Simulation summary

Formula, Space group, Case, Method, Remark, Result
intermetallic Ru2Al3, I4/mmm, "V_Al, Wyckoff site with 4 equivalent positions per conventional cell, point symmetry 4mm", RPBE + dilute-defect thermodynamics, the same calculation in r2SCAN missed its lab check on diffusion in compounds; uses lower magnetic states in which it wasn't relaxed, "effective defect formation energy E_f,eff from the local Arrhenius slope of concentration at 300 °C, stoichiometric compound 2.01 eV; apparent defect formation energy at 300 °C, 0.2 at.% excess Al 2.72 eV; apparent defect formation energy at 300 °C, 0.2 at.% excess Ru 1.30 eV"
Al5Mo, R-3c, "interstitial Al, Al-Al dumbbell on Al's site, lowest such form found", PBEsol + dilute-defect thermodynamics, not checked against measurements, "effective defect formation energy E_f,eff from the local Arrhenius slope of concentration at 300 °C, stoichiometric compound 4.49 eV; apparent defect formation energy at 300 °C, 0.2 at.% excess Al 4.34 eV; apparent defect formation energy at 300 °C, 0.2 at.% excess Mo 4.85 eV"
intermetallic Ni5Al3, Cmmm, "V_Ni, mult. 2, site sym. mmm, cell with a < b", RPBE + dilute-defect thermodynamics, the same calculation in r2SCAN missed its lab check on diffusion in compounds, "effective defect formation energy E_f,eff from the local Arrhenius slope of concentration at 300 °C, stoichiometric compound 1.24 eV; apparent defect formation energy at 300 °C, 0.2 at.% excess Al 1.09 eV; apparent defect formation energy at 300 °C, 0.2 at.% excess Ni 1.40 eV"
RuAl (ruthenium aluminide), Pm-3m, "Al_i, Al-Al dumbbell on the Al site, approximately along ⟨110⟩", r²SCAN + dilute-defect thermodynamics, not checked against measurements; uses lower magnetic states in which it wasn't relaxed, "effective defect formation energy E_f,eff from the local Arrhenius slope of concentration at 300 °C, stoichiometric compound 5.52 eV; apparent defect formation energy at 300 °C, 0.2 at.% excess Al 5.04 eV; apparent defect formation energy at 300 °C, 0.2 at.% excess Ru 6.00 eV"